Computed values

Task: estimate the MACE-MPA-0 (machine-learned potential) result for Li2RhInO4 (P-3m1).
Answer: formation energy -1.47 eV per atom

Q: What does DFT-PBEsol give for TiSn3S8 (R-3m)?
A: The formation energy is -0.61 eV per atom.

Q: What does DFT-PBEsol give for Lu2GaYO6 (P-6m2) (remark: doubtful: it includes the strain energy of another functional's geometry)?
A: The formation energy is -3.26 eV per atom.

Q: What does PET-OMAD-S (machine-learned potential) give for HfZrTi2Si8 (Cm)?
A: The formation energy is -0.68 eV per atom.

Task: estimate the DFT-PBE result for AlCu2InO4 (P2/m).
Answer: formation energy -1.55 eV per atom

Q: What does DFT-PBEsol give for PbSrHf2O6 (P4/mmm)?
A: The formation energy is -3.00 eV per atom.

Q: What does PET-MAD-S 1.6 (machine-learned potential) give for In5GaP3As3 (Cm)?
A: The formation energy is -0.38 eV per atom.

Task: estimate the DFT-PBE result for Ir2CoSn7 (I4/mmm).
Answer: formation energy -0.17 eV per atom

Task: estimate the DFT-PBE result for PrCoSb (Amm2).
Answer: formation energy -0.45 eV per atom

Task: estimate the r2SCAN+rVV10 result for InGaSe2 (P4/ncc) (remark: doubtful: it includes the strain energy of another functional's geometry).
Answer: formation energy -0.62 eV per atom

Q: What does DFT-r2SCAN give for LaTiAl2O6 (Imm2)?
A: The formation energy is -3.33 eV per atom.

Task: estimate the DFT-PBE result for Cd4HgS2Te3 (Cm).
Answer: formation energy -0.42 eV per atom

Q: What does PET-OMat-S (machine-learned potential) give for PdRu3Ge4 (Pm)?
A: The formation energy is -0.29 eV per atom.

Q: What does revPBE give for chalcopyrite LiInS2?
A: The formation energy is -0.92 eV per atom.

Task: estimate the revPBE result for InGaAlN3 (Cm) (remark: doubtful: it includes the strain energy of another functional's geometry).
Answer: formation energy -0.54 eV per atom

Task: estimate the rSCAN result for ZrSn2 (Fddd) (remark: doubtful: it includes the strain energy of another functional's geometry).
Answer: formation energy -0.43 eV per atom

Q: What does AM05 give for CoNiAl2 (P4/mmm) (remark: doubtful: it includes the strain energy of another functional's geometry)?
A: The formation energy is -0.63 eV per atom.

Task: estimate the DFT-PBE result for TiBiSc2O6 (R32).
Answer: formation energy -2.59 eV per atom

Task: estimate the DFT (LDA) result for Ni8GeSi7 (Pm) (remark: doubtful: it includes the strain energy of another functional's geometry).
Answer: formation energy -0.57 eV per atom

Q: What does PBE+U give for Sr2MnFe2O6 (C2/m)?
A: The formation energy is -2.13 eV per atom.

Q: What does MACE-MPA-0 (machine-learned potential) give for As2PCl (P3m1) (remark: doubtful: it includes the strain energy of another functional's geometry)?
A: The formation energy is -0.02 eV per atom.

Q: What does LAK give for MnFePt6 (P4/mmm) (remark: doubtful: it includes the strain energy of another functional's geometry)?
A: The formation energy is -0.44 eV per atom.

Q: What does PET-OMat-S (machine-learned potential) give for Zr2Hf3N5 (I4/mmm)?
A: The formation energy is -1.81 eV per atom.

Q: What does DFT-PBE give for TaNbSe5 (Pm)?
A: The formation energy is -0.41 eV per atom.

Q: What does DFT-PBEsol give for SnGeSb4Se8 (Cm)?
A: The formation energy is -0.21 eV per atom.

Task: estimate the DFT-PBE result for SnGeC14 (Amm2).
Answer: formation energy 0.85 eV per atom

Task: estimate the SevenNet-l3i5 (machine-learned potential) result for In2GaAlO4 (P-3m1).
Answer: formation energy -1.72 eV per atom

Task: estimate the DFT-PBE result for ZrMnGe (Pnma).
Answer: formation energy -0.59 eV per atom

Q: What does rSCAN give for Sn4S7Se (R3m) (remark: doubtful: it includes the strain energy of another functional's geometry)?
A: The formation energy is -0.49 eV per atom.

Q: What does DFT-PBEsol give for HfCoCuAl (Pmm2)?
A: The formation energy is -0.15 eV per atom.

Task: estimate the DFT-r2SCAN result for InAlPAs (P3m1).
Answer: formation energy -0.49 eV per atom

Q: What does PBEsol+D3 give for KRbInAgCl6 (F-43m) (remark: doubtful: it includes the strain energy of another functional's geometry)?
A: The formation energy is -1.62 eV per atom.